DFT results

With r²SCAN molecular dynamics, we obtain for one impact of a neutral 15 eV Ar atom on bare MgO(100) slab (incident along the normal, aimed at a point 0.1 Å from the middle of the widest gap between the top atoms, on a line that passes 1.40 Å from O at the top and 1.45 Å from Mg at the top, slab at 0 K) (remark: not checked against measurements; one trajectory, not a mean) a polar exit angle θ_f of scattered Ar, measured from the normal of 2 deg and a total scattering angle of reflected Ar with respect to the incident beam direction of 178 deg.